Computed values

cubic GaHg (001) [#198] (5.7 Å film) was studied in DFT-LDA, where its density of states N(E) averaged over approximately EF ± 0.2 eV equals 0.375 states/eV per atom.